Computed values

compound	symmetry	case	theory	result
Sc4CdCu2Zn	R-3m	-0.75% biaxial strain in the (0001) plane	r2SCAN	a-axis length 4.683 Å; lattice constant c 23.25 Å; crystal density 5.469 g/cm³; average nearest-neighbor distance 2.832 Å; minimum first-shell coordination distance d_min of Cd 2.910 Å; distance from Cd to its farthest first-shell neighbor 3.312 Å
Al4PtCo3	Im-3m	-	PBEsol	a-axis length 5.793 Å; crystal density 8.197 g/cm³; average nearest-neighbor distance 2.508 Å